r²SCAN+rVV10 predicts that the reaction Hf(NMe2)4 → C8H23HfN4* + H* (by C-H scission; Hf(NMe2)4 = tetrakis(dimethylamido)hafnium) at a full inhibitor layer of (3-aminopropyl)triethoxysilane (bound by APTES → SiC7H18NO2* + C2H5O*; 1.3 per nm²), less one molecule per cell, on bare W(110) (1.48 nm² cell) (remark: an unconfirmed saddle) has a partial charge of the reacting W atom at the transition state from Bader analysis of 0.28 e, a partial charge of the reacting C atom at the transition state from Bader analysis of 0.21 e and a partial charge of the reacting H atom at the transition state from Bader analysis of -0.17 e.